Mg4SSe3 in Pmm2
functional: r2SCAN
me*: 0.24 m_0

AsSeF in P63mc
functional: WC
me*: 0.17 m_0

Al5InP2As4 in P3m1, +1% [1-100] uniaxial strain
functional: r2SCAN
me*: 0.34 m_0

CaPS3 in R-3
functional: MS0
me*: 0.92 m_0

Cu3AgNb4O12 in P1, at a pressure of 7.5 GPa
functional: PBEsol
me*: 0.93 m_0

C6H7FO3 in P1, at a pressure of 4 GPa
functional: r2SCAN+rVV10
me*: 1.87 m_0

W2Mo2SSe7 in P3m1, +0.5% biaxial strain in the (0001) plane
functional: rev-vdW-DF2
me*: 0.72 m_0

delafossite LaCuO2 in R-3m
functional: vdW-DF
me*: 0.82 m_0

C7H8S in P21, +2.4% isotropic strain within the (010) plane
functional: r2SCAN+D4
me*: 1.41 m_0

SrPdBi2O6 in R3
functional: vdW-DF2
me*: 1.44 m_0

InScGe2O7 in C2, on the lattice of YScGe2O7
functional: r2SCAN
me*: 0.38 m_0

rubidium lead trichloride in R-3c, at the lattice parameters of RbPbBr3
functional: PBEsol
me*: 0.46 m_0

GaAlBAs3 in Cm
functional: r2SCAN
remark: doubtful
me*: 0.27 m_0

Pb4CdS2Se3 in R-3m, at the lattice parameters of Pb4MgS2Se3
functional: optB88-vdW
remark: doubtful
me*: 0.14 m_0

indium digermanate in Fd-3m
functional: GLLB-SC
me*: 0.26 m_0

lead diphosphate in C2/m
functional: mBJ
me*: 0.75 m_0